compound & space group & theory & result \\
\hline
YHfRu2 & No. 123 & DFT-r2SCAN & per-atom electron population of the occupied Y(4d) states 2.1; centroid of the occupied Y 4d PDOS (EF = 0) -1.95 eV; per-atom electron population of the occupied Hf(5d) states 2.8; centroid of the occupied Hf 5d PDOS (EF = 0) -2.41 eV; per-atom electron population of the occupied Ru(4d) states 7.4; centroid of the occupied Ru 4d PDOS (EF = 0) -1.90 eV \\
Ni3Ir7 & No. 12 & DFT-r2SCAN & per-atom electron population of the occupied Ni(3d) states 8.7; centroid of the occupied Ni 3d PDOS (EF = 0) -2.36 eV; per-atom electron population of the occupied Ir(5d) states 7.9; centroid of the occupied Ir 5d PDOS (EF = 0) -3.73 eV \\
V5Ga2Ge & No. 140 & DFT-r2SCAN & per-atom electron population of the occupied Ge(4s) states 1.4; centroid of the occupied Ge 4s PDOS (EF = 0) -9.63 eV; per-atom electron population of the occupied Ge(4p) states 3.2; centroid of the occupied Ge 4p PDOS (EF = 0) -3.63 eV \\
Ca3Al2 & No. 15 & DFT-r2SCAN & per-atom electron population of the occupied Al(3p) states 3.2; centroid of the occupied Al 3p PDOS (EF = 0) -1.38 eV \\
C38H24Co2N6O10 & No. 2 & r²SCAN+rVV10 & per-atom electron population of the occupied N(2p) states 3.5; VBM-referenced center of mass of the occupied N 2p partial DOS -5.56 eV; per-atom electron population of the occupied H(1s) states 0.7; VBM-referenced center of mass of the occupied H 1s partial DOS -6.68 eV; per-atom electron population of the occupied Co(3d) states 7.2; VBM-referenced center of mass of the occupied Co 3d partial DOS -1.85 eV \\
Tl2BeCl4 & P21/m & r²SCAN+rVV10 & per-atom electron population of the occupied Tl(6s) states 1.9; VBM-referenced center of mass of the occupied Tl 6s partial DOS -2.86 eV; per-atom electron population of the occupied Tl(6p) states 0.7; per-atom electron population of the occupied Cl(3p) states 5.4; VBM-referenced center of mass of the occupied Cl 3p partial DOS -2.02 eV \\
Ba2SiTe5 & No. 8 & r²SCAN+rVV10 & per-atom electron population of the occupied Ba(5p) states 6.0; VBM-referenced center of mass of the occupied Ba 5p partial DOS -13.42 eV; per-atom electron population of the occupied Si(3p) states 2.6; per-atom electron population of the occupied Te(5s) states 1.8; VBM-referenced center of mass of the occupied Te 5s partial DOS -10.68 eV; per-atom electron population of the occupied Te(5p) states 4.7 \\
Gd2TiO5 & No. 14 & DFT-r2SCAN & per-atom electron population of the occupied Gd(5d) states 1.2; VBM-referenced center of mass of the occupied Gd 5d partial DOS -2.24 eV; per-atom electron population of the occupied Gd(4f) states 7.1; VBM-referenced center of mass of the occupied Gd 4f partial DOS -1.91 eV; per-atom electron population of the occupied Ti(3d) states 2.1; VBM-referenced center of mass of the occupied Ti 3d partial DOS -2.46 eV \\
W4Cr3 & No. 191 & DFT-r2SCAN & per-atom electron population of the occupied W(5d) states 4.9; centroid of the occupied W 5d PDOS (EF = 0) -2.89 eV; per-atom electron population of the occupied Cr(3d) states 5.2; centroid of the occupied Cr 3d PDOS (EF = 0) -2.24 eV \\
AuSnIrS3 & Cmcm & DFT-r2SCAN & per-atom electron population of the occupied Au(5d) states 9.6; centroid of the occupied Au 5d PDOS (EF = 0) -3.89 eV; per-atom electron population of the occupied Sn(5s) states 1.5; centroid of the occupied Sn 5s PDOS (EF = 0) -6.92 eV; per-atom electron population of the occupied Sn(5p) states 2.1; per-atom electron population of the occupied Ir(5d) states 7.5 \\
Pd2SeBr2 & No. 141 & r²SCAN+rVV10 & per-atom electron population of the occupied Pd(4d) states 9.0; VBM-referenced center of mass of the occupied Pd 4d partial DOS -2.08 eV; per-atom electron population of the occupied Se(4p) states 4.3; VBM-referenced center of mass of the occupied Se 4p partial DOS -3.23 eV; per-atom electron population of the occupied Br(4p) states 5.3; VBM-referenced center of mass of the occupied Br 4p partial DOS -2.85 eV \\
AlSbO3 & No. 148 & r²SCAN+rVV10 & per-atom electron population of the occupied O(2p) states 5.1; VBM-referenced center of mass of the occupied O 2p partial DOS -3.41 eV \\